Calculated properties

* Sr2Cs2AsSb (space group P4mm): PBEsol m_e* 0.21 mₑ
* Ag2GeS3 (space group Cmc2_1): PBEsol m_e* 0.11 mₑ
* Ag3BrI2 (space group Imm2): TASK m_e* 0.26 mₑ
* PtSn2S6 (space group P-3m1): r2SCAN+D3(BJ) m_e* 0.45 mₑ
* Na2CsP (space group Fm-3m): r2SCAN m_e* 0.35 mₑ
* Zn3STe2 (space group P3m1), uniaxial [1-100] strain of +0.5%: PBEsol+D3 m_e* 0.12 mₑ
* ZnAl4As4S (space group R3m): TASK m_e* 0.34 mₑ
* C2H18CdN2O12S2 (space group P-1), under 1 GPa: LDA m_e* 1.06 mₑ